Q: What does r2SCAN+rVV10 give for Si(OEt)4 adsorbed on bare InP(110) (intact molecule, surface coverage 0.68 nm^-2)?
A: The shortest bond from adsorbate O to surface In is 2.40 Å, the largest change in carbon-oxygen bond length on adsorption is 0.036 Å and the largest change in silicon-oxygen bond length on adsorption is 0.029 Å.